{"formula": "Al3P2As", "sg": "Cm, monoclinic", "xc": "DFT-PBE", "remark": "doubtful", "electron effective mass [mₑ]": 0.33}